gaseous GaCl3(OH2), name: aquatrichlorogallium by G0W0@ωB97X-D3(BJ)//ωB97X-D3(BJ) (remark: not checked against measurements) → binding energy of occupied level 2 (counted from the highest, with levels of like energy grouped) 11.9 eV, binding energy of occupied level 3 (counted from the highest, with levels of like energy grouped) 12.2 eV, binding energy of occupied level 4 (counted from the highest, with levels of like energy grouped) 13.3 eV, binding energy of occupied level 5 (counted from the highest, with levels of like energy grouped) 14.8 eV, binding energy of occupied level 6 (counted from the highest, with levels of like energy grouped) 16.2 eV, binding energy of occupied level 7 (counted from the highest, with levels of like energy grouped) 18.3 eV
amorphous Si42C10O64 cell representing H-free SiOC with 9 at.% C, reaction Si-C + H2S → Si-SH + H-C of one molecule with one Si-C bond, attack at Si with 2 O and 2 C nearest neighbors, breaking a typical 1.88 Å bond to C, which has 4 Si neighbors and bond angles of 87°, 109° and 139° with that bond by PBE0-D3(BJ) on r2SCAN+rVV10 geometries (remark: not checked against measurements; the glass is a bond-switching model) → energy of the molecule beside the bond before it reacts (relative to the free gas and the empty glass) -0.50 eV
amorphous InGaZnO4 with an amorphous Al2O3 overlayer, O atom (bonded to 2 Al at 1.72 Å with an angle of 133°; 2.8 Å from the defect's centre; 2.1 Å into the amorphous Al2O3 from the interface) at an O vacancy with added N (charge -1; 1.8 Å into the amorphous Al2O3 from the interface) in a stack by hybrid DFT (HSE06) (remark: one small model of the interface) → intrinsic-atomic-orbital (IAO) charge of O (ground state) -0.95 e
reaction of Si(OSiH3)2(OH)–OH (model compound for SiO2) with H3PO4 and the H3O⁺ ion that cleaves the Si–O linkage in water, 1 M pre-complexed etchant, +3 explicit H2O, associative route, alternative to the lowest route found by LC-ωPBE-D3(BJ)/SMD//B3LYP-D4 (remark: this method missed its lab check) → Gibbs energy barrier at 25 °C (largest rise from the reactants or any minimum reached first) 66.6 kJ/mol